Calculated properties

compound & space group & case & theory & remark & result \\
\hline
oxidation of Si(SiH3)(SnH3)(OH)-H (a cluster analogue of SiGeSn) at its Si-H bond by ethaneperoxoic acid in aqueous media & - & 3 extra explicit H2O, [etchant] = 1 M, multistep oxidation pathway & r2SCAN-D4/SMD//B3LYP-D4 & this method missed its lab check & Gibbs energy of the first intermediate relative to the separated reactants (adduct, 25 °C) 43.5 kJ/mol; Gibbs energy of the second transition state relative to the separated reactants (2 H transfers, 25 °C) 60.5 kJ/mol; Gibbs energy of the second intermediate relative to the separated reactants (adduct, 25 °C) 32.2 kJ/mol; Gibbs energy of the third transition state relative to the separated reactants (H-O forms, Si-H breaks, O-O breaks and 3 H transfers, 25 °C) 51.9 kJ/mol \\
beryllium in place of an tantalum atom in amorphous Ru37Ta37N26 & - & mean value over the sites sampled & PBEsol on r2SCAN geometries & not checked against measurements; a learned potential made the glass; only 1 site gave a value; sites were chosen for an easy hop of the host's atom & barrier to hop into a neighbouring Ta vacancy 0.00 eV \\
sinoite (Si2N2O) & - & aluminum dopant on a silicon site complexed with a phosphorus dopant on a silicon site, lowest-energy structure taken separately for each charge & DD-r2SCAN & the pair may not be bound; not checked against measurements & lowest principal value of the elastic dipole (positive if it expands the crystal) (charge -2, Fermi level at the valence band top) 6.5 eV; middle principal value of the elastic dipole (positive if it expands the crystal) (charge -2, Fermi level at the valence band top) 16.4 eV; highest principal value of the elastic dipole (positive if it expands the crystal) (charge -2, Fermi level at the valence band top) 22.0 eV \\
reaction SiH4* → SiH3* + H* on Ru/Si-terminated CsCl-type RuSi(110) with 6.2 CO per nm² preadsorbed & - & 0.97 nm² surface supercell & rev-vdW-DF2 & - & Si-H distance in the transition state (breaking bond) 3.29 Å; magnitude of the transition state's imaginary frequency (rigid slab) 417 cm-1; net Bader charge on the adsorbate in the transition state -0.26 e; zero-point correction to the forward barrier -0.05 eV \\
hexagonal GeO2 & - & aluminum dopant on a germanium site complexed with a silicon dopant on a germanium site, charge 0, spin 1/2, about C1 symmetry, nucleus: O with 1 Ge at 1.82 Å and 1 Al at 1.87 Å, with the most spin & PBEsol on HSE06 geometries & HSE06, which gave the structure, may spread the hole too far & isotropic ¹⁷O hyperfine coupling a -19.2 MHz; axial ¹⁷O hyperfine coupling b (A∥ = a + 2b) -80.5 MHz; quadrupole coupling eQVzz/h of ¹⁷O -6.35 MHz; net spin on the atom (in its Voronoi cell) 0.546 electrons \\
ZrO2(-111) (monoclinic, hydroxylated, bridging OH at 4.5 nm⁻²) & - & surface Zr atom (bonded to 6 O, and to Cl of the adsorbate; 1.5 Å below the adsorbate-free surface's top heavy atom; one of 2 alike) beside reacted PCl3 (split into ClP (on O) and 2 × Cl (on Zr)), adsorption density 0.75 nm⁻² & PBEsol ΔSCF on r2SCAN+rVV10 geometries & its lab check passed, but had no case like this; its calibration, in a metal, may not carry over; other products may be lower; less sure for a transition metal in a compound & core-level Zr 3d5/2 binding energy (from the vacuum level of the adsorbate-free surface, calibrated to one measured line) 185.94 eV \\
freestanding (100)-oriented rutile TiO2 (P42/mnm) film 6 cation layers thick & - & p(2×2), both faces with 1 O replaced by 2 Cl apiece, per 54 Å² cell & one-shot HSE06 on r2SCAN+rVV10 orbitals and geometries & not checked against measurements; these methods wrongly put other TiO2 phases below rutile & energy relative to the bulk rutile (P42/mnm) phase and free HCl and H2O at 0 K 169.3 meV per cation \\
non-polar orthorhombic (Pbcn) HfO2 with Ce on 12.5% of the cation sites & - & clamped to the polar phase's (001) plane at -2% biaxial strain, in its own lowest orientation, one quasi-random Hf28Ce4O64 cell & DFT-r2SCAN & not checked against measurements & shortest edge of the pseudocubic cell 4.983 Å; middle edge of the pseudocubic cell 5.183 Å; longest edge of the pseudocubic cell 5.743 Å \\
AlN (aluminum nitride) & - & hafnium dopant on an aluminum site complexed with a sulfur dopant on a nitrogen site, charge 0, spin 1, about C3v symmetry, nucleus: Al with 4 N at 1.84 to 1.91 Å, 3.2 Å from the atom with the most spin, mean of 6 alike & DD-PBE0 on HSE06 geometries & - & net spin on the atom (in its Voronoi cell) 0.031 electrons \\
amorphous In-Zn oxide (In:Zn = 2:1) & - & O atom (bonded to 2 In and 2 Zn at 1.92 to 2.21 Å), defect-free, quenched sample 3 & LAK on r2SCAN geometries & such values missed their lab check; a learned potential made the glass & quadrupole coupling C_Q of ¹⁷O 1.58 MHz \\
Na/Al(100) (single adatom) & - & - & transition-state theory on RPBE with r2SCAN+rVV10's prefactor & the same calculation in r2SCAN+rVV10 missed its lab check on barriers; only a scale, as the barrier is under 3 kT & rate per path of hopping in the easiest direction (250 °C) 1.2e+11 s⁻¹; rate per path of hopping in the easiest direction (400 °C) 2.4e+11 s⁻¹ \\
alpha-Al2O3 & R-3c & carbon dopant on an oxygen site complexed with a nitrogen dopant on an oxygen site, charge 0, C1 symmetry, local vibrational mode: the only one & DFT-r2SCAN & its lab check passed, but had no case like this & isotope shift of the harmonic wavenumber (¹³C in place of ¹²C at the defect's C) -22.1 cm-1; isotope shift of the harmonic wavenumber (¹⁵N in place of ¹⁴N at the defect's N) -3.5 cm-1 \\
gaseous Sn(OOH)Cl3 & - & - & ωB97X-D3(BJ) & - & dipole moment 1.40 D \\
reaction Ru(cymene)(chd)* → Ru(cyclo[C(CH(CH2)(CH3))CHCHC(CH3)CHCH])(chd)* + H* on Ru(10-15) precovered with 0.6 cymene per nm² & - & 1.69 nm² cell, chd: 1,3-cyclohexadiene, cymene: p-cymene & harmonic transition-state theory on rev-vdW-DF2 & this method missed its lab check on clean surfaces' barriers; an adsorbate's ring lies on the surface, and has nearly left its metal; it may split as it lands; the search may have missed a lower arrangement of the layer; may be too fast, as any rise to the separated fragments isn't counted & log10 of the forward rate constant in s⁻¹ (200 °C) 7.1; log10 of the forward rate constant in s⁻¹ (300 °C) 8.1; log10 of the forward rate constant in s⁻¹ (400 °C) 8.8 \\
gas-phase conversion of Ga(CH3)2F to Ga(CH3)F2 via protonolysis by HF with release of CH4 & - & - & ωB97X-D3(BJ) & - & Ga-F distance (new bond in the first product) 1.75 Å; Ga-F Mayer bond order (new bond in the first product) 0.99; Hirshfeld charge on the Ga in the first product 0.69 e; H-C distance (new bond in the second product) 1.10 Å; H-C Mayer bond order (new bond in the second product) 1.00 \\
AlH2* + CuCl* -> AlH2Cl* + Cu* on Al/Cu-terminated θ CuAl2 (101) & - & - & RPBE//rev-vdW-DF2 & this method puts whole depositions too far uphill & reaction energy (each species adsorbed separately) -0.38 eV \\
amorphous In-Ga-Zn oxide (In:Ga:Zn = 10:1:1) & - & O atom (neighbours In at 2.07 Å (which has 5 O), In at 2.19 Å (5 O), In at 2.29 Å (5 O), In at 2.43 Å (6 O); 3.05 Å from the defect) at an O vacancy with one H 3.1 Å away (charge -1; as H on metal; the missing O was bonded to 4 In; the metals nearest to the vacant site are In at 1.7 Å, In at 1.9 Å, In at 2.2 Å, In at 3.1 Å and In at 3.7 Å) & r2SCAN ΔSCF & not checked against measurements; a learned potential made the glass; it may ionize in a larger cell; metals trap two of the electrons, and in HSE06 such forms are almost never as stable as charge +1; without the cell's charged background, about 0.2 eV higher per unit of positive charge & core-level O 1s binding-energy shift (relative to its element's mean in the defect-free film) 0.13 eV \\
the gas-phase ligand exchange Ti(N(CH3)2)2Cl2 + SiH2Cl2 → Ti(N(CH3)2)Cl3 + SiH2ClN(CH3)2 & - & - & PW6B95-D3(BJ)//ωB97X-D3(BJ) & not checked against measurements; a lower saddle may exist & transition-state enthalpy at 298 K (relative to the separated reactants, singlet path, step 1 of 2) 7.9 kJ/mol \\
4H-SiC:Te (P63mc, 1.56% of C sites, [Te] = 7.6×10²⁰ cm⁻³) & - & neutral periodic dopants at a hexagonal site (4 Si neighbours), undoped r2SCAN lattice, m site symmetry, no spin-orbit & HSE06 on r2SCAN geometries & not checked against measurements; another form is close in energy, and other methods may prefer it & shift on doping of the lowest level into which the conduction band edge splits -1.171 eV; spectral weight of the lowest level into which the conduction band edge splits 12 %; shift on doping of the second-lowest level into which the conduction band edge splits -0.120 eV; spectral weight of the second-lowest level into which the conduction band edge splits 16 %; shift on doping of the third-lowest level into which the conduction band edge splits -0.028 eV; spectral weight of the third-lowest level into which the conduction band edge splits 58 % \\
hydrolysis of the Si–H bond of the silicon cluster model SiH(SiH3)F-H in water & - & microsolvated by 3 additional waters, in pure water, associative channel & LC-ωPBE-D3(BJ)/SMD//B3LYP-D4 & this method missed its lab check & Gibbs energy barrier at 25 °C (largest rise from the reactants or any minimum reached first) 71.4 kJ/mol; log10 of the Eyring rate per bond in s⁻¹ (25 °C, in pure water) 0.3 \\
amorphous Ga-Zn oxide (Ga:Zn = 5:1) & - & Ga atom (bonded to 5 O; 3.80 Å from the defect) at interstitial H (charge -1; as H on metal; nearest metals Ga at 1.7 Å, Ga at 1.9 Å, Ga at 2.7 Å, Ga at 3.3 Å and Ga at 3.4 Å) & HSE06 on r2SCAN geometries & such values missed their lab check; a learned potential made the glass; usually not the lowest form at this charge & quadrupole coupling C_Q of ⁷¹Ga -24.5 MHz \\
cubic Y2O3 & - & silicon dopant on an yttrium site complexed with a missing yttrium atom, charge -1, spin 1/2, on the Y site with 6 O at a mean 2.28 Å and the Y site with 6 O at a mean 2.28 Å, about C1 symmetry, nucleus: Y with 6 O at 2.20 to 2.55 Å, 2.21 Å from the atom with the most spin & DFT-HSE06 & this charge is never the stable one; the isotropic part lacks core polarization & isotropic ⁸⁹Y hyperfine coupling a 8.31 MHz; axial ⁸⁹Y hyperfine coupling b (A∥ = a + 2b) -0.31 MHz \\
TS of the gas-phase ligand exchange Ta(CH3)3Cl2 + SiH3N(CH3)2 → Ta(N(CH3)2)(CH3)3Cl + SiH3Cl & - & on the singlet potential energy surface & ωB97X-D3(BJ) & - & Si-Cl distance (forming bond) 2.14 Å; Si-Cl Mayer bond order (forming bond) 0.89 \\
orthorhombic-phase Hf0.5Zr0.5O2 with TiN(111) top and bottom electrodes and 5.6 O atoms added per nm² & - & O atom (bonded to 1 Al at 1.78 Å, 1 Hf at 2.10 Å and 1 Zr at 2.22 Å; bonded to the added Al; 3.7 Å into the orthorhombic Hf0.5Zr0.5O2 from the electrode's outer plane that the polarization points away from) at Al on Zr's site (3.1 Å into the orthorhombic Hf0.5Zr0.5O2 from the electrode's outer plane that the polarization points away from) in a stack & LAK ΔSCF on r2SCAN geometries & atoms' shifts narrowly missed their lab check; one small model of the interface; the oxide has a head-to-head domain wall; the shift's zero is unsure by a few tenths of an eV & core-level O 1s binding-energy shift (relative to the mean line 3 to 5.5 Å from the metal in the orthorhombic Hf0.5Zr0.5O2 without the defect) -0.29 eV \\
cubic intermetallic CoFe & Pm-3m & tensile axis ∥ [111], all other σij = 0 & DFT-PBEsol & past the first instability in PBEsol & strain energy (at 20% tensile strain) 263.6 meV/atom; strain energy (at 22.5% tensile strain) 311.1 meV/atom; strain energy (at 25% tensile strain) 358.7 meV/atom; strain energy (at 27.5% tensile strain) 405.9 meV/atom; strain energy (at 30% tensile strain) 452.6 meV/atom; strain energy (at 32.5% tensile strain) 498.4 meV/atom \\
hexagonal TaN (tantalum nitride) & P-6m2 & interstitial iodine, lowest-energy site, kick-out configuration with I on the N site, I coordinated by 4 N and 6 Ta, host N displaced from lattice sites, I referenced to I2 gas & DFT-r2SCAN & not checked against measurements; the small cell strains the interstitial, raising its energy & solution energy (without zero-point energy) 16.08 eV; solution energy (with zero-point energy) 16.13 eV \\
arsenic vacancy near the Al2O3/In0.5Ga0.5As(110) interface & - & site 9.1 Å inside In0.5Ga0.5As from interface 2, where the lower (110) face of In0.5Ga0.5As meets Al2O3, with 2 Ga and 2 In nearest neighbours & HISS & one site in one model; the defect moves or rebonds away from this site; the same calculation in HSE06 missed its lab check & effective correlation energy U (charge -2) -0.15 eV \\
single Au atom adsorbed on Rh(111) at a biaxial strain of −3% & - & - & DFT-PBEsol & not checked against measurements & hopping diffusion barrier in the easiest direction 0.122 eV \\
[Mo(C2O4)(H2O)4]+ in water & - & octahedral, quartet, ligand bound by 2 carboxyl O; ligand, in any protonation state: oxalate & B3LYP-D4/C-PCM with no outer waters & - & bond length from Mo to the ligand's carboxyl O 2.067 Å; shortest bond length from Mo to water 2.154 Å; longest bond length from Mo to water 2.181 Å \\
Si & - & substitutional aluminum dopant complexed with interstitial oxygen, total magnetic moment 0 μB for q = +1 and 1 μB for q = 0 & DFT-r2SCAN & one charge is never the lowest (negative U); one charge would lose its carrier to a band; from an extrapolated curve; such values missed their lab check & relaxation energy (charge +1, from the geometry of charge 0) 0.29 eV; relaxation energy (charge 0, from the geometry of charge +1) 0.95 eV \\
bare TiN (100) substrate & - & S atom (in OS; bonded to O, and to Ti of the surface) of reacted SOCl2 (split into OS (on Ti) and 2 × Cl (on Ti)), adsorption density 0.86 nm⁻² & PBEsol ΔSCF on r2SCAN+rVV10 geometries & not checked against measurements; other products may be lower & core-level S 2p3/2 binding-energy shift (relative to S bonded to O and 2 Cl in gaseous SOCl2, after adding the adsorbate-free surface's work function) -9.26 eV \\
h-BN-like GaN with 33.3% Lu substitution on the cation sublattice, layers constrained to be planar & - & in-plane lattice fixed to that of wurtzite (0001) at 0% biaxial strain, one Ga32Lu16N48 special quasirandom structure & DFT-PBEsol & not checked against measurements & lattice constant a 3.359 Å; lattice constant c 5.000 Å \\